Al1 As1 Ga3 Sb3 in P3m1, no. 156, (0001)-plane biaxial strain: +2%, cell clamped out of plane by PET-OMat-S (machine-learned potential) => energy relative to the unstrained cell 7.833 meV/atom, mean in-plane stress, positive in tension 2.109 GPa
Ag1 In2 Ni3 Zr2 in P-4m2, no. 115 by SevenNet-0 (machine-learned potential) (remark: doubtful: it relaxed to a cell whose proportions differ from the given one's by over 8%) => shear modulus (Hill average) 20.25 GPa, Young's modulus (Hill average) 57.81 GPa, elastic constant C11 159.3 GPa, elastic constant C12 103.5 GPa, elastic constant C13 128.3 GPa, elastic constant C33 162.2 GPa
LaH2Cl in R-3m by r2SCAN+D3(BJ) => volume 17 Å³ per atom
Ag13 In3 in Amm2, no. 38, uniaxial strain ∥ [100]: +1% by HSE06 => density of states within about 0.4 eV of the Fermi level 0.258 states/eV per atom, energy relative to the unstrained cell 0.355 meV/atom, uniaxial stress, positive in tension 0.316 GPa
Be1 Hg2 Te4 Zn1 in R3m, no. 160 by HSE06 => computed smallest direct gap 1.039 eV
Se4 Ti5 in I4/m, no. 87 by r²SCAN => density of states within about 0.2 eV of the Fermi level 0.718 states/eV per atom, shear modulus (Hill average) 44.88 GPa, Young's modulus (Hill average) 115.5 GPa, elastic constant C11 131.8 GPa, elastic constant C12 88.91 GPa, elastic constant C13 50.67 GPa
CsRbCdFeH6 in P3m1, on the lattice of CsRbMgFeH6 by HSE06 => computed band gap 3.5 eV
SrPdBi2O6 in R3 by r²SCAN => computed smallest direct gap 1.311 eV
InB3PBi3 in Pmm2 by r²SCAN => computed band gap 0.0 eV
C1 Hf2 N3 Zr2 in P3m1, no. 156, at 3 GPa by r2SCAN+rVV10 => density of states within about 0.2 eV of the Fermi level 0.243 states/eV per atom
C16H4F6P2Se2 in P-1, no. 2, at 6 GPa by r2SCAN+D3(BJ) (remark: doubtful: the cell isn't fully relaxed) => hole mass (harmonic mean over directions) 1.373 m_e
Al1 Co10 Mo1 in R-3, no. 148 by r²SCAN => net magnetic moment 1.2 μB per atom
Ge1 Pt1 Zr1 in Pnma, no. 62 by optB88-vdW => density of states within about 0.4 eV of the Fermi level 0.291 states/eV per atom
hafnium zirconate (HfZrO4) in I4_1/a, no. 88, +0.5% (001) biaxial strain by HSE06@PBE => computed smallest direct gap 6.251 eV
Bi1 Cs1 Na2 in Fm-3m, no. 225, lattice fixed to that of CsNa2Sb by r²SCAN => hole mass (harmonic mean over directions) 0.195 m_e, shear modulus (Hill average) 11.72 GPa, Young's modulus (Hill average) 29.69 GPa, elastic constant C11 43.67 GPa, elastic constant C12 9.89 GPa
Cu3 Mg1 in Pm-3m, no. 221 by optB86b-vdW => density of states within about 0.2 eV of the Fermi level 0.309 states/eV per atom, shear modulus (Hill average) 43.49 GPa, Young's modulus (Hill average) 114.6 GPa, elastic constant C11 134.1 GPa, elastic constant C12 89.98 GPa, elastic constant C44 68.34 GPa
Co2 Ni1 Pd1 Pt2 in P4mm, no. 99, +1.5% (001) biaxial strain by LDA => density of states within about 0.2 eV of the Fermi level 1.243 states/eV per atom, spin polarisation near the Fermi level -55.78 %, largest spin moment on one atom 1.871 μB
Rh4 Y1 Zn1 Zr2 in R-3m, no. 166 by r²SCAN => formation energy -0.8 eV per atom
Ge4 Pd3 Sr2 Zn1 in P-4m2, no. 115 by SevenNet-l3i5 (machine-learned potential) (remark: without LO-TO splitting) => highest zone-center phonon frequency 179 cm⁻¹
B4 Nb3 in Immm, no. 71, (010)-plane biaxial strain: +2.4%, cell clamped out of plane by vdW-DF => computed band gap 0.0 eV [expt.: unstrained B4 Nb3 (Immm): band gap = 0 eV (metallic, no gap)]
CdSnSSe in Pmm2, at 2 GPa by r2SCAN+rVV10 => density of states within about 0.2 eV of the Fermi level 0.196 states/eV per atom
Ag4 Al1 Ga3 Se8 in C2, no. 5, lattice fixed to that of Ag4AlGa3S8 by PBEsol (remark: doubtful: the cells may differ in a second way, such as a distortion that only some of them made, so their differences needn't come from the stated change) => mean electron effective mass 0.13 electron masses
Ba1 Co1 Ge2 Pb1 in I4mm, no. 107 by HSE06 => volume 22 Å³ per atom
chromium disilicide (CrSi2) in Fddd, no. 70 by HSE06 => longest distance from Cr to its first shell of neighbours 2.503 Å